Simulation summary

ωB97M-V/SMD//B3LYP-D4 gives water-induced W–O bond scission in aqueous WO2(OH)-OWO2OH (a molecular model of WO3) (3 extra explicit H2O, pure water, hydrolysis reaction) (remark: this method missed its lab check; includes the metal's uptake of water; the metal may hold too few waters; forms with a further bridge, which can be much lower, were left out) a free energy of the pre-reaction complex with respect to the isolated reactants at 25 °C of -37.5 kJ mol⁻¹, a Gibbs free energy of activation for W–O bond cleavage at 25 °C relative to the separated reactants of 14.6 kJ mol⁻¹ and a ΔG of the product complex vs. separated reactants (25 °C) of 8.7 kJ mol⁻¹.
PBE0-D3(BJ)/SMD//B3LYP-D4 predicts that the cleavage of the Nb–O bond by aqueous F⁻ in the NbO(OH)2-ONbO(OH)2 cluster model of Nb2O5 (extra explicit waters: 3, etchant: 1 M, path: new group binds to the metal first) (remark: this method missed its lab check; includes the metal's uptake of water; the metal may hold too few waters; forms with a further bridge, which can be much lower, were left out) has a free energy of the pre-reaction complex with respect to the isolated reactants at 25 °C of -4.3 kJ mol⁻¹, a Gibbs energy of activation Δ‡G for TS1 measured from the isolated reactants (formation of the Nb-F bond, 25 °C) of 11.6 kJ mol⁻¹, a Gibbs free energy change from the separated reactants to the bond-intact intermediate bearing a new non-water ligand on the metal center at 25 °C of -29.0 kJ mol⁻¹, a G(TS2) − G(separated reactants) for the Nb–O bond-breaking step at 25 °C of 13.4 kJ mol⁻¹ and a ΔG of the product complex vs. separated reactants (25 °C) of -5.8 kJ mol⁻¹.
ωB97M-V/SMD//B3LYP-D4 gives the attack of H3PO4(aq) that breaks the Si–N bond of Si(NH2)2(OH)-N(SiH3)2 (a cluster representing silicon nitride) (associative attack at 1 molar etchant, with 3 more water molecules included explicitly) (remark: this method missed its lab check) a free energy of the pre-reaction complex with respect to the isolated reactants at 25 °C of -0.6 kJ mol⁻¹, a Gibbs energy of activation Δ‡G for TS1 measured from the isolated reactants (formation of the Si-O bond, 25 °C) of 2.2 kJ mol⁻¹, a ΔG of the first intermediate (adduct) vs. separated reactants at 25 °C of -22.1 kJ mol⁻¹, a TS2 free energy referenced to the free reactants (H-transfer step, T = 25 °C) of 9.9 kJ mol⁻¹, a Gibbs free energy change from the separated reactants to the second intermediate, an adduct, at 25 °C of -12.6 kJ mol⁻¹ and a Gibbs energy ΔG of the Si–N bond-breaking transition state TS3 at 25 °C referenced to infinitely separated reactants of -7.1 kJ mol⁻¹.
ωB97M-V/SMD//B3LYP-D4 predicts that Si–N bond scission by NH4⁺/HF2⁻ in water for the Si(NH2)2(OH)-NHSiH3 cluster model of silicon nitride (associative route in 1 M pre-associated etchant with 3 extra explicit solvent waters) (remark: this method missed its lab check) has a free energy of the pre-reaction complex with respect to the isolated reactants at 25 °C of 5.0 kJ mol⁻¹, a Gibbs energy of activation Δ‡G for TS1 measured from the isolated reactants (formation of the Si-F bond, 25 °C) of 25.7 kJ mol⁻¹, a ΔG of the first intermediate (adduct) vs. separated reactants at 25 °C of -31.1 kJ mol⁻¹, a TS2 free energy referenced to the free reactants (H-transfer step, T = 25 °C) of -17.2 kJ mol⁻¹, a Gibbs free energy change from the separated reactants to the second intermediate, an adduct, at 25 °C of -23.1 kJ mol⁻¹ and a free-energy change at 25 °C on going from the isolated reactants to the third transition state (formation of the Si-F bond) of 5.1 kJ mol⁻¹.
ωB97M-V/SMD//B3LYP-D4 gives Si–Sn bond oxidation in Si(OH)3-SnH3 (SiGeSn cluster model) by aqueous H2O2 (with 3 extra water molecules treated explicitly, 1 mol L⁻¹ etchant, oxidation via a multistep mechanism) (remark: this method missed its lab check) a free energy of the pre-reaction complex with respect to the isolated reactants at 25 °C of 23.4 kJ mol⁻¹, a ΔG of the first intermediate (adduct) vs. separated reactants at 25 °C of 56.2 kJ mol⁻¹, a Gibbs free energy ΔG at 25 °C of the second transition state, in which the Si–Sn bond breaks and H is transferred, referenced to infinitely separated reactants of 69.6 kJ mol⁻¹, a ΔG of the second intermediate vs. separated reactants (bond broken, new group bound to the center, 25 °C) of 35.1 kJ mol⁻¹, a Gibbs energy of the third transition state relative to the separated reactants (Sn-O forms, O-O breaks and H transfer, 25 °C) of 70.3 kJ/mol and a ΔG of the product complex vs. separated reactants (25 °C) of -456.9 kJ mol⁻¹.
ωB97M-V/C-PCM//B3LYP-D4 predicts that Si–N bond cleavage in Si(OH)3-NHBH2 (a cluster model of SiBN) by HF together with H3O⁺ in aqueous solution (associative route in 1 M pre-associated etchant with 3 extra explicit solvent waters) (remark: this method missed its lab check) has a free energy of the pre-reaction complex with respect to the isolated reactants at 25 °C of 29.0 kJ mol⁻¹, a Gibbs energy change at 25 °C on going from the separated reactants to transition state 1 (Si-F formation accompanied by 3 H transfers) of 71.8 kJ mol⁻¹, a ΔG of the first intermediate (adduct) vs. separated reactants at 25 °C of 18.4 kJ mol⁻¹, a ΔG(TS2, 2 H transfers) vs. separated reactants at 25 °C of 62.9 kJ mol⁻¹, a Gibbs free energy change from the separated reactants to the second intermediate, an adduct, at 25 °C of 49.1 kJ mol⁻¹ and a ΔG(INT3, adduct) vs. separated reactants at 25 °C of 23.4 kJ mol⁻¹.
r²SCAN-D4/SMD//B3LYP-D4 predicts that the aqueous cleavage of the Sn-O bond of Sn(OH)3-OZn(OH)(H2O)2 (a cluster model of an oxide of In, Ga, Zn or Sn, such as IGZO or ITO) by acid hydrolysis with H3O⁺ (3 further explicit waters, etchant at 1 mol/L, hydrolysis) (remark: this method missed its lab check; includes the metal's uptake of water; the metal may hold too few waters; forms with a further bridge, which can be much lower, were left out) has a free energy of the pre-reaction complex with respect to the isolated reactants at 25 °C of -118.3 kJ mol⁻¹, a Gibbs free energy of activation for Sn–O bond cleavage at 25 °C relative to the separated reactants of -42.1 kJ mol⁻¹ and a ΔG of the product complex vs. separated reactants (25 °C) of -92.4 kJ mol⁻¹.
r²SCAN-D4/SMD//B3LYP-D4 gives the aqueous cleavage of the Si-N bond of Si(NH2)3-NHSi(CH3)3 (a cluster model of SiCN) by HF2⁻ (3 further explicit waters, etchant at 1 mol/L, associative path) (remark: this method missed its lab check) a free energy of the pre-reaction complex with respect to the isolated reactants at 25 °C of 4.4 kJ mol⁻¹, a Gibbs energy of activation Δ‡G for TS1 measured from the isolated reactants (formation of the Si-F bond, 25 °C) of 24.8 kJ mol⁻¹, a ΔG of the first intermediate (adduct) vs. separated reactants at 25 °C of -30.6 kJ mol⁻¹, a Gibbs free energy change from the separated reactants to the second intermediate, an adduct, at 25 °C of 9.6 kJ mol⁻¹, a free energy of the H-transfer transition state TS3 relative to the isolated reactants at 25 °C of 9.0 kJ mol⁻¹ and a ΔG(INT3, adduct) vs. separated reactants at 25 °C of -6.2 kJ mol⁻¹.
PBE0-D3(BJ)/SMD//B3LYP-D4 predicts that the aqueous cleavage of the Si-O bond of SiH(SiH3)2-OH (a cluster model of silicon) by HF2⁻ (associative attack at 1 molar etchant, with 3 more water molecules included explicitly) (remark: this method missed its lab check) has a free energy of the pre-reaction complex with respect to the isolated reactants at 25 °C of 18.8 kJ mol⁻¹, a Gibbs energy change at 25 °C on going from the separated reactants to transition state 1 (Si-F formation accompanied by 2 H transfers) of 56.3 kJ mol⁻¹, a free energy of the adduct intermediate relative to the isolated reactants at 25 °C of 40.2 kJ mol⁻¹, a relative Gibbs energy of TS2 at 25 °C (Si-O cleavage and 2 H transfers, separated reactants set to zero) of 48.5 kJ mol⁻¹ and a ΔG of the product complex vs. separated reactants (25 °C) of 12.4 kJ mol⁻¹.
LC-ωPBE-D3(BJ)/SMD//B3LYP-D4 predicts that Si–N bond scission by NH4⁺/HF2⁻ in water for the Si(OH)3-NHSiH3 cluster model of silicon nitride (associative route in 1 M pre-associated etchant with 3 extra explicit solvent waters) (remark: this method missed its lab check) has a free energy of the pre-reaction complex with respect to the isolated reactants at 25 °C of 10.7 kJ mol⁻¹, a Gibbs energy of activation Δ‡G for TS1 measured from the isolated reactants (formation of the Si-F bond, 25 °C) of 54.0 kJ mol⁻¹, a ΔG of the first intermediate (adduct) vs. separated reactants at 25 °C of 32.3 kJ mol⁻¹, a TS2 free energy referenced to the free reactants (H-transfer step, T = 25 °C) of 43.0 kJ mol⁻¹, a Gibbs free energy change from the separated reactants to the second intermediate, an adduct, at 25 °C of 3.7 kJ mol⁻¹ and a ΔG of the product complex vs. separated reactants (25 °C) of -19.3 kJ mol⁻¹.
ωB97M-V/SMD//B3LYP-D4 predicts that the aqueous cleavage of the B-O bond of B(OH)2-OSi(OH)3 (a cluster model of borosilicate glass) by H3PO4 with H3O⁺ (3 further explicit waters, etchant at 1 mol/L, its parts already together, associative path) (remark: this method missed its lab check) has a free energy of the pre-reaction complex with respect to the isolated reactants at 25 °C of 14.0 kJ mol⁻¹, a Gibbs energy of activation Δ‡G for TS1 measured from the isolated reactants (formation of the B-O bond, 25 °C) of 45.8 kJ mol⁻¹, a ΔG of the first intermediate (adduct) vs. separated reactants at 25 °C of 34.1 kJ mol⁻¹, a Gibbs free energy change from the separated reactants to the second intermediate, an adduct, at 25 °C of 54.9 kJ mol⁻¹ and a ΔG of the product complex vs. separated reactants (25 °C) of 36.9 kJ mol⁻¹.
PBE0-D3(BJ)/SMD//B3LYP-D4 predicts that the attack of HF(aq) that breaks the Si–N bond of Si(NH2)3-N(SiH3)2 (a cluster representing silicon nitride) (associative attack at 1 molar etchant, with 3 more water molecules included explicitly) (remark: this method missed its lab check) has a free energy of the pre-reaction complex with respect to the isolated reactants at 25 °C of -0.5 kJ mol⁻¹, a Gibbs energy of activation Δ‡G for TS1 measured from the isolated reactants (formation of the Si-F bond, 25 °C) of 17.2 kJ mol⁻¹, a ΔG of the first intermediate (adduct) vs. separated reactants at 25 °C of -37.3 kJ mol⁻¹, a ΔG(TS2, 2 H transfers) vs. separated reactants at 25 °C of 0.4 kJ mol⁻¹, a Gibbs free energy change from the separated reactants to the second intermediate, an adduct, at 25 °C of -4.0 kJ mol⁻¹ and a free-energy change at 25 °C on going from the isolated reactants to the third transition state (formation of the Si-O bond) of 22.8 kJ mol⁻¹.